Calculated properties

## thermal ALD of NbSi2 on Si-terminated NbSi2(10-12) from NbH3Cp2, then SiH4, then H2, doses: 10 Pa for 2 s then 100 Pa for 10 s then 100 Pa for 10 s, with 5 s purges
a mean-field microkinetic model on optB88-vdW//rev-vdW-DF2 (worse than guessing on published processes) results
remark: this model missed its lab check; the model has no sink for the precursor's carbon, so any that stays limits growth; saturation is unsure, as dense layers rebuild the surface; no growth of NbSi2, with solid SiC favoured; that may be false, as this functional puts deposition too far uphill
net growth per cycle (GPC) of Nb at 400 °C: 0.00 atoms/nm²
net growth per cycle (GPC) of Si at 400 °C: 0.00 atoms/nm²